DFT results

| Crystal | Symmetry | System | Theory | Remark | Result |
|---|---|---|---|---|---|
| boron monosulfide | #164 | - | r²SCAN+D3(BJ) | - | cell volume per atom 13.8 Å³ per atom |
| PdAu<sub>2</sub>Sn<sub>4</sub> | #166 | - | BEEF-vdW | - | cell volume per atom 24.7 Å³ per atom |
| ScAuS2 | P3m1 | - | DFT-HSE06 | - | computed band gap 2.26 eV |
| 3R-YCuO<sub>2</sub> | - | +1.5% shear strain between [11-20] and [1-100] | PET-OMat-S+D3(BJ) (machine-learned potential) | - | average lattice thermal conductivity at 300 K 16.27 W/m-K; basal-plane (⊥ c) lattice thermal conductivity at T = 300 K 14.37 W/m-K; lattice contribution to the c-axis thermal conductivity at 300 K 20.08 W/m-K; lattice thermal conductivity (κ<sub>xx</sub> + κ<sub>yy</sub> + κ<sub>zz</sub>)/3 at 300 K with one isotope per element 16.40 W/m-K |
| NaFeO<sub>6</sub>Br | #149 | - | MACE-MPA-0+D3(BJ) (machine-learned potential) | doubtful: it relaxed to a cell whose proportions differ from the given one's by over 8% | C<sub>44</sub> 18.11 GPa; VRH Poisson's ratio 0.329; speed of sound (longitudinal, polycrystalline) 4.866 km s⁻¹; v<sub>t</sub> (polycrystal) 2.457 km s⁻¹; Debye temperature from elastic constants 358.8 K |
| Ga5BN6 | P3m1 | - | DFT-r2SCAN | - | density 5.846 g cm⁻³; average nearest-neighbor distance 1.846 Å; cell length a 3.098 Å; cell length c 15.16 Å; mean distance d<sub>avg</sub> of the 4 nearest atoms from the B site 1.771 Å |
| CuTlGeS<sub>4</sub> | #82 | - | DFT-PBEsol | doubtful | static dielectric constant κ 15.2 |
| Pd<sub>3</sub>InSnBi | #146 | on the lattice of Au3InSnBi | DFT-PBEsol | - | computed band gap 0.00 eV |
| Mg<sub>2</sub>PtCu | #139 | on the lattice of Mg2PtPd | DFT-PBEsol | - | (ρλ)_ab 8.980 10⁻¹⁶ Ω m²; ρ × λ parallel to the c axis 8.632 10⁻¹⁶ Ω m² |
| L10 NiPt | #123 | - | DFT-r2SCAN | - | density 16.06 g cm⁻³; average nearest-neighbor distance 2.620 Å; cell length a 2.709 Å; cell length c 3.574 Å; mean distance d<sub>avg</sub> of the 12 nearest atoms from the Ni site 2.650 Å |
| In<sub>2</sub>B<sub>6</sub>N<sub>5</sub>P<sub>3</sub> | #156 | - | DFT-PBEsol | without LO-TO splitting | highest-frequency Γ mode without LO–TO splitting 1066 cm-1 |
| KCo2P2 | I4/mmm | - | DFT-PBEsol | - | cell volume per atom 17.1 Å³ per atom |